First-principles data

According to MACE-MPA-0 (machine-learned potential), rhombohedral InSnBr3 (space group R-3, no. 148) has a Voigt–Reuss–Hill shear modulus of 2.43 GPa, a polycrystalline Young's modulus (Hill) of 6.73 GPa, an elastic constant C11 of 10.92 GPa, an elastic constant C12 of 7.98 GPa, an elastic constant C13 of 8.84 GPa and an elastic constant C33 of 13.72 GPa.